Simulation summary

Crystal  Case  Functional  Remark  Impurity segregation energy with respect to the substitutional position in bulk Au (negative = attractive) [eV]
K segregated at the Σ7 (321)[1̄11] symmetric tilt grain boundary in fcc Au  replacing Au at the most compressed boundary site, coverage of one solute atom per 0.95 nm²  DFT-r2SCAN  this method missed its lab check  0.02